Calculations on the aqueous oxidation of the Si-H bond of Si(SiH3)2(OH)-H (a cluster model of silicon) by peracetic acid with HF (3 further explicit waters, etchant at 1 mol/L, its parts already together, multistep oxidation) with ωB97M-V/C-PCM//B3LYP-D4 (remark: this method missed its lab check) yield an activation free energy at 25 °C (largest rise from the reactants or any earlier minimum) of 107.2 kJ/mol and a common logarithm of the transition-state theory (TST) rate per bond per second with 1 molar pre-associated etchant at 25 °C of -6.0.
Calculations on N replacing O near the interface of an amorphous Al2O3 layer on amorphous In3GaZn2O8 (0.1 Å into the amorphous In3GaZn2O8 from interface 1, at a site bonded to 1 Al + 1 Ga + 1 In, Fermi level at the VBM of amorphous In3GaZn2O8, against N2 molecules and O2 molecules) with hybrid DFT (HSE06) (remark: one site in one model; includes a wider rearrangement of the stack; not converged with the cell's size; its depth differs with its charge; not checked against measurements) yield a ΔE_f, charge state +5 of -5.01 eV.
With r²SCAN+rVV10, we obtain for a shorted capacitor of polar (Pca21) Hf0.5Zr0.5O2 (001) between N-ended TiN(111) electrodes (8 cation planes thick, ordered alloy, rock-salt TiN strained to fit the film, abrupt single-domain model, polarization counted from cubic fluorite, with 1/2 H added for each outermost cation at its top interface, polarized toward the top interface) (remark: not checked against measurements; an electrode reconstructed) an out-of-plane polarization P_z of the film's central structure, evaluated at zero field with cubic fluorite as the reference of 66.4 μC cm⁻², an electric displacement field (D) at the film midplane of 69.8 μC cm⁻² and an out-of-plane strain at the film center relative to bulk with the same in-plane lattice parameters of -0.7 %.
Calculations on the gas-phase dissociative ionization e⁻ + Sb(NCO)3 → Sb(NCO)2 + NCO⁺ + 2 e⁻ with r²SCAN-D4//ωB97X-D3(BJ) (remark: not checked against measurements) yield a thermochemical threshold at 0 K of 15.01 eV.
Calculations on Al-site Ti at the (111) ISF in cubic aluminum nitride [F-43m, no. 216] (charge state +1, relative to its bulk site on the lower-energy side of the polar fault) with PBEsol on rescaled r²SCAN geometries (VASP) (remark: not checked against measurements; uncertain by about 0.02 eV from the potential step across the fault) yield a relative energy of the site with local hexagonal stacking 0.3 Å from the fault midplane on the cation-face side of 0.235 eV, a relative defect energy ΔE at a hexagonal (h) site 2.2 Å from the fault mid-plane towards the anion-polar face of 0.450 eV and a site energy at 2.8 Å from the fault center toward the cation face (cubic stacking) of 0.026 eV.
Calculations on the complex formed by a Ga atom occupying a Sn lattice site and a Ta atom occupying a Sn lattice site in tetragonal rutile stannic oxide (charge +1, spin 1/2, about Cs symmetry, nucleus: Ta with 6 O at 1.90 to 2.06 Å, part of the defect, 4.83 Å from the atom with the most spin) with DD-PBE0 on HSE06 geometries yield an atomic spin population (Voronoi partitioning) of 0.000 electrons.
Calculations on the formation of 2 H* from surface-bound H2 on the (10-15) facet of Ru with an adlayer of 2.4 acetylacetonate ligands per nm² (1.69 nm² cell, acac: acetylacetonate) with harmonic transition-state theory on r²SCAN+rVV10//rev-vdW-DF2 (remark: the same calculation in rev-vdW-DF2 missed its lab check on clean surfaces' barriers; it may split as it lands) yield a decadic logarithm of the forward rate coefficient in s⁻¹ at 200 °C of 12.2, a decadic logarithm of the forward rate coefficient in s⁻¹ at 300 °C of 12.4 and a decadic logarithm of the forward rate coefficient in s⁻¹ at 400 °C of 12.5.
With r²SCAN+rVV10, we obtain for initially bare Si(111)-(2×2) adatom–rest-atom surface after adsorption of 7.8 HBr per nm² (cell area 1.53 nm²) (remark: a rebuilt layer, which a real surface needn't reach; from a provisional projection) a baseline mean ICOHP per surviving Si–Si back bond, prior to modification, surface Si that goes on to bond 1 added H of -5.19 eV and a final-state average ICOHP of the unbroken back bonds to Si of surface Si atoms having 1 added H neighbours of -5.56 eV.